Calculated properties

| crystal | space group | case | theory | result |
|---|---|---|---|---|
| Ba3Sn2Ge2 | #71 | lattice parameters set to Ba3Ga2Ge2 values | r2SCAN | mean distance to the nearest neighbour 2.967 Å; mean distance from the Sn site to its 3 nearest neighbours 2.712 Å |
| TiRu3 | #44 | lattice parameters set to CrRu3 values | r2SCAN | mean distance to the nearest neighbour 2.584 Å; mean distance from the Ti site to its 12 nearest neighbours 2.646 Å |